1. orthorhombic Rb₃U₂O₅F₂ [No. 63]: r²SCAN+U N_v at 300 K 4.8e+20 cm^-3, separation of the two highest valence bands in the VBM spin channel 0.00 eV, E_VBM − E_VBM(opposite spin) 1.33 eV